Simulation summary

formula	symmetry	system	theory	²⁷Al quadrupolar coupling constant [MHz]	asymmetry parameter η	integrated spin magnetization in the atom's Voronoi volume [electrons]	net s-electron spin within the atom's projector augmented-wave sphere [electrons]	p-orbital spin population in the atom's PAW sphere [electrons]	integrated d spin density inside the atomic PAW sphere [electrons]
wurtzite AlN	P63mc	Cr(Al) center, charge -2, spin 5/2, about C3v symmetry, nucleus: Al with 4 N at 1.82 to 1.92 Å, 3.0 Å from the atom with the most spin, mean of 3 alike	HSE06	-6.63	0.51	0.026	0.001	0.003	0.004